r²SCAN+rVV10 predicts that a CsSbS₂(102) slab [P2₁/c] has an E_surf of 0.3 J/m².
r²SCAN gives Sc₂IrO₆ [P321] a magnetic moment per atom of 0.0 μB per atom.